Computed values

crystal	space group	system	theory	remark	result
Ru	P6_3/mmc, No. 194	cleavage along the (01-12) plane, cut between atomic planes 0.53 Å apart	DFT (r2SCAN)	-	decohesion energy without relaxation at a separation of 0.15 Å beyond the equilibrium interplanar spacing 0.203 J m-2; decohesion energy without relaxation at a separation of 0.3 Å beyond the equilibrium interplanar spacing 0.682 J m-2; decohesion energy without relaxation at a separation of 0.45 Å beyond the equilibrium interplanar spacing 1.287 J m-2; decohesion energy without relaxation at a separation of 0.53 Å beyond the equilibrium interplanar spacing 1.627 J m-2; decohesion energy without relaxation at a separation of 0.6 Å beyond the equilibrium interplanar spacing 1.926 J m-2; decohesion energy without relaxation at a separation of 0.8 Å beyond the equilibrium interplanar spacing 2.752 J m-2
Cl_O in amorphous In-Ga-Zn-O (In:Ga:Zn = 1:1:4)	-	-	DFT (r2SCAN)	a learned potential made the glass; not checked against measurements; the sites that gave a value needn't be typical	standard deviation over sites of the reaction energy for filling the O vacancy from ½Cl2 (charge 0 when empty, +1 when filled, Fermi level at the CBM) 0.16 eV; standard deviation over sites of the reaction energy for filling the O vacancy from ½Cl2 (charge +2 when empty, +1 when filled, Fermi level at the CBM) 0.26 eV
bare Mo(110)	-	reaction AlEt3 → AlEt2* + Et* (AlEt3 = triethylaluminium) at a full inhibitor layer of butanethiol (bound by BuSH → C4H9S* + ½ H2; 5.9 per nm²), less one molecule per cell,, 1.54 nm² cell	rev-vdW-DF2//r²SCAN+rVV10	not checked against measurements; the inhibitors move aside, over an unknown barrier	ΔEr for forming the adsorbed products from the non-interacting reactants 0.76 eV
gaseous BCl2(OH2)	-	name: aquadichloroboron	ωB97M-V//ωB97X-D3(BJ)	-	cation energy change on optimisation from the neutral molecule's geometry -1.70 eV
diffusion of the Mo vacancy in bulk tetragonal MoSi2	-	-	DFT (r2SCAN)	this method missed its lab check	migration energy barrier 5.90 eV
(101) surface of α-cristobalite SiO2 with 4.9 Si–H bonds per nm²	-	reaction Si-H* + MoCl5 → Si-MoCl4* + HCl, 1.63 nm² cell	rev-vdW-DF2//r²SCAN+rVV10	r2SCAN+rVV10 missed its lab check on barriers	surface reaction barrier starting from the adsorbed state 1.31 eV; apparent activation energy relative to the separated reactants 0.91 eV
low-density amorphous InGaZnO4 (5.24 g/cm³)	-	Zn atom (neighbours O at 1.88, 2.02 and 2.22 Å; H at 1.60 Å; nearest metal Zn at 2.92 Å; 1.6 Å from the defect) at interstitial H (charge -1; as H on metal; nearest metals Zn at 1.6 Å, Zn at 2.6 Å, Ga at 2.7 Å, Zn at 3.1 Å and In at 3.1 Å)	DFT (r2SCAN)	such values missed their lab check; a learned potential made the glass; usually not the lowest form at this charge	⁶⁷Zn quadrupole coupling C_Q (eQV_zz/h) 31.4 MHz; EFG asymmetry parameter η 0.65
dissociative electron capture by RhCl yielding Rh⁻ + Cl in the gas phase	-	-	CCSD(T)//ωB97X-D3(BJ)	not checked against measurements; an atom's spin-orbit lowering may be too small	Eth (thermochemical, 0 K) 2.33 eV
reaction cod* + O* → cyclo[CH2CH2CHCHCH2CHCHCH]* + OH* on Rh(211)	-	cod: 1,5-cyclooctadiene	harmonic transition-state theory on rev-vdW-DF2	this method missed its lab check on barriers	log10 k_fwd (s⁻¹ per site, unit coverages) at 200 °C -1.5; log10 k_fwd (s⁻¹ per site, unit coverages) at 300 °C 1.1; log10 k_fwd (s⁻¹ per site, unit coverages) at 400 °C 2.9; base-10 logarithm of the per-site reverse rate constant in s⁻¹ at 300 °C and unit coverages -3.5
the (101) twin boundary in monoclinic HfO2	-	-	hybrid DFT (HSE06)	from thin grains and few k-points, so it can be tenths of an eV off	theoretical band-gap energy 5.87 eV; highest occupied level vs. bulk VBM -0.03 eV; lowest unoccupied level relative to the bulk conduction band minimum 0.17 eV
P42/nmc tetragonal Hf0.5Zr0.5O2, Cd on 3.12% of cation sites, compensating O vacancies on 1.56% of O sites	-	stress-free, one quasi-random Zr16Hf15CdO63 cell	r²SCAN+rVV10	-	density 8.184 g/cm³; ω_eff of the polar phonons 177 1/cm
Al(CH2CHCH2)Cl2(a) → AlCl2(a) + CH2CHCH2(a), RhAl(110), Al/Rh termination	-	-	optB88-vdW//rev-vdW-DF2	this method puts whole depositions too far uphill	reaction energy with each species adsorbed separately -0.31 eV
gaseous BCl2(AsH3)	-	name: (arsine)dichloroboron	ωB97M-V without VV10//ωB97X-D3(BJ)	-	permanent electric dipole moment 4.41 D
HCl/a-Al2O3 (coverage 7.2 nm⁻², clean starting surface)	-	reaction HCl(g) → HCl(surface, split or whole), 1.11 nm² cell	RPBE//r²SCAN+rVV10	not checked against measurements; a rebuilt layer, which a real surface needn't reach; one patch of a glass that a learned potential made	integral reaction energy at this coverage, averaged from zero coverage -0.84 eV; avg. reaction energy, initial coverage 5.4 nm⁻², final coverage as stated -0.44 eV
amorphous oxide of In and Ga in the atomic ratio 1:1	-	O atom (bonded to 3 Ga; 3.11 Å from the defect) at an O vacancy holding two H (charge +2; as one H on metal and a hydroxyl; the missing O was bonded to 1 In and 2 Ga; nearest metals In at 2.0 Å, Ga at 2.2 Å, Ga at 2.2 Å, Ga at 3.2 Å and In at 3.3 Å)	DFT (r2SCAN)	such values missed their lab check; a learned potential made the glass; the structure isn't a minimum in HSE06	¹⁷O quadrupole coupling constant (C_Q) 4.19 MHz; EFG asymmetry parameter η 0.56
iron–rubidium neutral-atom pair in isolation	-	lowest electronic state found, spin-unrestricted	scalar-relativistic r²SCAN	-	expectation value of S² at a separation of 1.2 Å 0.75; expectation value of S² at a separation of 1.3 Å 0.76; expectation value of S² at a separation of 1.4 Å 0.76; expectation value of S² at a separation of 1.5 Å 0.77; expectation value of S² at a separation of 1.6 Å 0.82; expectation value of S² at a separation of 1.8 Å 3.84
perovskite SrTiO3 with 4 Sr replaced by Ca in a supercell of 8 formula units	-	one quasi-random cell, (110) film at -2% biaxial strain, space group Pm	r²SCAN+rVV10	not checked against measurements; for one orientation of the dopants	mean strontium–ligand distance 2.647 Å; length of the shortest bond to any strontium atom 2.454 Å; ECN of Sr 10.2; maximum strontium offset with respect to its site in the ideal structure 0.16 Å; mean calcium–ligand distance 2.492 Å; length of the shortest bond to any calcium atom 2.320 Å
CsCl-type IrAl(110) with an ordered adlayer of one O atom per primitive surface cell	-	primitive surface cell	DFT (r2SCAN)	not checked against measurements; the layer's order was imposed; the layer has no moiré or disorder to scatter from	interband reflection probability of electrons 0.01
Ni in place of one Cu atom 1.2 Å below the Cu(110) surface	-	-	r²SCAN+rVV10 on rescaled rev-vdW-DF2 geometries	the same calculation in rev-vdW-DF2 missed its lab check on pure metals	energy change on replacing one Cu with Ni (solid Cu and ferromagnetic solid Ni reservoirs) 0.10 eV; E_seg (vs. equivalent site 3.7 Å deep, negative when this site is preferred) 0.09 eV
unimolecular gas-phase decomposition of IrCl2(NH2) to IrCl2 + NH2	-	-	r²SCAN-D4//ωB97X-D3(BJ)	not checked against measurements	D_0 2.68 eV
reaction (EtCp)* → cyclo[C(CHCH3)CHCHCHCH]* + H* on Ru/Si-terminated CsCl-type RuSi(110)	-	-	rev-vdW-DF2	this method missed its lab check	Ea from the adsorbed reactant 0.56 eV
dissociation of adsorbed SiF into adsorbed F and adsorbed Si on the Si-terminated NbSi2(10-12) surface	-	-	RPBE//rev-vdW-DF2	not checked against measurements	reaction energy with each species adsorbed separately 0.39 eV
bare (110) facet of RuAl	-	etch step SF6(g) → F (on 1 Al) + SF5 (on 2 Ru), where the SF5 is held only through its F, with no bond from its S to the surface (SF6 breaking its S-F bond), 1.00 nm² cell	RPBE//r²SCAN+rVV10	not checked against measurements; its electronic state is in doubt; r2SCAN+rVV10's magnetism here may be an artefact	E(TS) − E(adsorbed state) 0.26 eV; ETS relative to the separated reactants 0.43 eV; transition-state energy relative to the final state, ETS − EFS 2.74 eV; overall activation barrier (maximum energy increase from any state to a subsequent one) 0.43 eV
Co native oxide surface model: wurtzite CoO(0001), 5.7 OH/nm², all bridging	-	tricarbonyl(trimethylenemethane)ruthenium adsorbed on a full inhibitor layer of acetylacetone (enol) (bound by Hacac + OH* → C5H7O2* + H2O; 2.8 per nm²), less one molecule per cell,, 1.40 nm² cell	optB88-vdW//r²SCAN+rVV10	not checked against measurements; this method nearly closes the oxide's gap	adsorption energy of the intact molecule, negative when bound -0.79 eV